Formula; Space group; Functional; Heat of formation [eV per atom]
ordered Sr₀.₅Ca₀.₅Sn; P4/mmm; DFT (r2SCAN); -0.7
Eu₃Rh₄Pb₁₃; Pm3̄n; DFT (r2SCAN); -0.4
Zr2CSe; R-3m; DFT (r2SCAN); -1.3
Ca3Mo2Si4O14; C2/c; r2SCAN+U; -3.0
AgAu₄ZnAl₂; R3̄m; DFT (r2SCAN); -0.2
Rh₂InSi₂; I4/mmm; DFT (r2SCAN); -0.6
Cs2CrVS4; Fddd; r2SCAN+rVV10; -1.3
LaAu2Al4Ge; P4/nmm; DFT (r2SCAN); -0.7
C₁₈H₁₇FO₂S; P1̄; r2SCAN+rVV10; -0.2
YPtAl₂; Pnma; DFT (r2SCAN); -1.0
Li3Ca2USe6; C2/m; DFT (r2SCAN); -1.7
Ba2ZnIn4Ge3; P-4m2; DFT (r2SCAN); -0.4
LaRhIr₂; R3̄m; DFT (r2SCAN); -0.6
V4CuAuC2; P-6m2; DFT (r2SCAN); -0.3
HfZr₅Pd₆; C2/m; DFT (r2SCAN); -0.6
Tl3PbCe3Se8; R-3m; r2SCAN+rVV10; -1.3